Calculated properties

Compound  Space group  Theory  Remark  Semilocal Eg(surface)/Eg(bulk) [%]
ZnBe2Se3  Imm2  derived from a search for surface states (r²SCAN+rVV10)  may differ on a face or cut of like energy  93
AgCuMgSiTe3Se  Pc  derived from a search for surface states (r²SCAN+rVV10)  -  95
thortveitite-type Y2Si2O7  -  derived from a search for surface states (r²SCAN)  -  88
orthorhombic Ag2SnCl4  Fmm2, No. 42  derived from a search for surface states (r²SCAN+rVV10)  may differ on a face or cut of like energy  99